[LDA] ilmenite-type zinc metastannate in R-3, rhodium on the zinc site, sublattice concentration 1/8 (remark: doubtful: it includes the strain energy of another functional's geometry): ΔE_sub = 3.04 eV
[rVV10] Ge1 S1 Sb4 Te6 in P-3m1, titanium on the antimony site (next to 6 Te), sublattice concentration 1/16 (remark: doubtful): ΔE_sub = -0.86 eV
[PBEsol] Ge3 S1 Sn2 Te4 in Cm, bismuth on the germanium site (6-fold site), sublattice concentration 1/9: ΔE_sub = 0.20 eV
[PBEsol] C6 Mo1 Si4 W1 in P3m1, bismuth on the silicon site (site 1 of 4), sublattice concentration 1/16: ΔE_sub = 4.65 eV